HgCuZr₄ (space group P4/mmm) by GGA-PBE → electronic density of states near the Fermi level (within about 0.4 eV) 0.843 states/eV per atom
fluorite-type CoSi₂ (space group Fm3̄m), neutral native Co interstitial, simulation box of 24 atoms by GGA-PBE → electronic density of states near the Fermi level (within about 0.4 eV) 0.355 states/eV per atom
MoWNb₂S₈ (space group Pmm2) by GFN1-xTB (tight binding) (remark: doubtful: the average over energy may be far from the value at the Fermi level itself, and can even change the other way) → electronic density of states near the Fermi level (within about 0.4 eV) 0.474 states/eV per atom
lautite (CuAsS) (space group Pnma), neutral S antisite on the Cu site, simulation box of 24 atoms by GGA-PBEsol → electronic density of states near the Fermi level (within about 0.4 eV) 0.258 states/eV per atom
Ni₃Co₄Fe (space group P4̄m2), neutral Ni antisite on the Fe site, simulation box of 32 atoms by GGA-PBEsol → electronic density of states near the Fermi level (within about 0.4 eV) 1.053 states/eV per atom, spin polarization P close to the Fermi level -60.41 %, net spin magnetization integrated over the cell 42.06 μ_B, highest spin moment of any atom 2.666 μ_B
PdNiGe (space group P4/nmm), Co substituting for Ni, 25% Co by GGA-PBE → electronic density of states near the Fermi level (within about 0.4 eV) 0.272 states/eV per atom
Rh₃ScB (space group Pm3̄m), neutral Sc antisite on the Rh site, simulation box of 40 atoms by LDA → electronic density of states near the Fermi level (within about 0.4 eV) 0.412 states/eV per atom
Bi₂Se (space group P3̄m1) by r2SCAN+D3(BJ)-ATM (remark: doubtful) → electronic density of states near the Fermi level (within about 0.4 eV) 0.421 states/eV per atom
CaSi₂ (space group C2/m), Y on the Ca site, 1 out of 12 by r²SCAN → electronic density of states near the Fermi level (within about 0.4 eV) 0.274 states/eV per atom
Co₈Si₃Ge (space group Pm), neutral O interstitial, simulation box of 24 atoms by GGA-PBE → electronic density of states near the Fermi level (within about 0.4 eV) 0.883 states/eV per atom, spin polarization P close to the Fermi level -18.26 %, net spin magnetization integrated over the cell 8.435 μ_B, highest spin moment of any atom 0.949 μ_B
Ti3CrN4 (space group Pm-3m), Cl substituting for N (next to 6 Ti), 6.25% Cl by GGA-PBEsol → electronic density of states near the Fermi level (within about 0.4 eV) 0.421 states/eV per atom, spin polarization P close to the Fermi level 7.94 %, net spin magnetization integrated over the cell 10.07 μ_B, highest spin moment of any atom 2.152 μ_B
MoHfCO (space group P3m1) by WC → electronic density of states near the Fermi level (within about 0.4 eV) 0.429 states/eV per atom
Al₄Ag (space group P6̄m2), Sn on the Al site (site 3 of 5), 1 out of 32 by LAK → electronic density of states near the Fermi level (within about 0.4 eV) 0.353 states/eV per atom
MoN (space group P63/mmc), neutral N vacancy, 32-atom cell by r²SCAN (remark: doubtful: the average over energy may be far from the value at the Fermi level itself, and can even change the other way) → electronic density of states near the Fermi level (within about 0.4 eV) 0.401 states/eV per atom
Al3Cu (space group Pm-3m) by GGA-PBEsol → electronic density of states near the Fermi level (within about 0.4 eV) 0.359 states/eV per atom, Hill-averaged shear modulus G_H 39.67 GPa, polycrystalline Young's modulus (Hill) 105.2 GPa, ΔE_mix vs. Fm3̄m Al and Fm3̄m Cu -34.49 meV atom⁻¹, ν_VRH 0.326, longitudinal acoustic velocity (polycrystalline average) 6.147 km s⁻¹
Sn₂CdPb₃Te₆ (space group Cmmm) by r²SCAN → electronic density of states near the Fermi level (within about 0.4 eV) 0.079 states/eV per atom
GeSi₄C₄Sn (space group Cm), P on the Si site (site 1 of 4), 1 out of 12 by r²SCAN (remark: doubtful) → electronic density of states near the Fermi level (within about 0.4 eV) 0.128 states/eV per atom
Ni2Cu3Al5 (space group Cm), Co substituting for Ni (12-fold site), 25% Co by PBE+rVV10L → electronic density of states near the Fermi level (within about 0.4 eV) 0.327 states/eV per atom
Cu₅MgS₆ (space group Cm), Al on the Cu site (site 1 of 5), 6.67% Al substitution by GGA-PBE → electronic density of states near the Fermi level (within about 0.4 eV) 0.718 states/eV per atom
Al₄NiPt₃ (space group R3), Zn on the Ni site, 1 out of 4 by GGA-PBE → electronic density of states near the Fermi level (within about 0.4 eV) 0.151 states/eV per atom
α′-Ag3In (space group Pm-3m) by LDA → electronic density of states near the Fermi level (within about 0.4 eV) 0.313 states/eV per atom
NiTh (space group Pnma), Cu on the Ni site (site 2 of 2), 1 out of 16 by GGA-PBEsol → electronic density of states near the Fermi level (within about 0.4 eV) 0.957 states/eV per atom
β-Pd₃Mg, Ce on the Mg site, 25% Ce substitution by r2SCAN+SOC → electronic density of states near the Fermi level (within about 0.4 eV) 0.664 states/eV per atom
Al₄CuTi (space group I4/mmm), Ge on the Al site, 25% Ge substitution by LDA (remark: doubtful) → electronic density of states near the Fermi level (within about 0.4 eV) 0.417 states/eV per atom